GaAlN2 (Cm) by MACE-MPA-0+D3(BJ) (machine-learned potential) -> ΔHf -1.09 eV per atom
monoclinic TaVSe5 (#12) by GGA-PBEsol -> ΔHf -0.18 eV per atom